DFT results

C2I6SiY6 (C2/m, No. 12) / SCAN+rVV10 (remark: doubtful: it includes the strain energy of another functional's geometry) / mixing energy relative to Y2CI2 and Y2SiI2 in the R-3m structure 25.11 meV atom⁻¹
hafnium zirconium silicide (HfZrSi2) (P4/mmm, No. 123) / optB88-vdW (remark: doubtful: it includes the strain energy of another functional's geometry) / formation energy from the elements -0.6 eV atom⁻¹
FeRu4Co4Ni (P4/m) / MACE-MPA-0 (machine-learned potential) / volume per atom 12 Å^3/atom
NbPd5Al intermetallic (P4/mmm, No. 123), neutral antisite Pd on the Al sublattice (Pd_{Al}), 28-atom supercell, elemental reference states / DFT-r2SCAN / energy of formation 2.3 eV
AsBa4Bi2H4Mg4Sb (Pm, No. 6) / DFT-PBEsol / theoretical band gap 0.7 eV
SrY2Sn9 intermetallic (P4/mmm, No. 123), Sb-for-Sn substitution (Sb_{Sn}) (site 1 of 4), 1 out of 18 / DFT-PBEsol / density of states within about 0.4 eV of the Fermi energy 0.499 states/eV per atom
magnesium yttrium nitride (MgY3N) (R-3c, No. 167), (10-10) surface plane, d_slab = 7.9 Å / SevenNet-l3i5 (machine-learned potential) (remark: doubtful) / surface energy per unit area 0.8 J m-2
hafnium rhodium germanide (HfRhGe) (P31m, No. 157), neutral antisite Ge on the Hf sublattice (Ge_{Hf}), simulation box of 27 atoms / DFT-HSE06 / density of states within about 0.4 eV of the Fermi energy 0.389 states/eV per atom
LaBrI2 (P21/m), (010) surface, 11.4 Å film / DFT-HSE06 / surface energy per unit area 0.2 J m-2
indium gallium aluminum arsenide (InGa2AlAs4) (I-4, No. 82), neutral vacant In site (Va_{In}), 40-atom supercell, elemental reference states / DFT-r2SCAN / energy of formation 4.1 eV
AuBi intermetallic (Fm-3m, No. 225) / r²SCAN+SOC / volume per atom 26 Å^3/atom
PdAl intermetallic (P2_13, No. 198), vanadium-for-Pd substitution, 3.12% V doping / DFT-PBEsol / spin polarisation of the electronic states near the Fermi level 8.05 % / total magnetization of the cell 2.921 μB / largest atomic spin magnetic moment 2.174 μB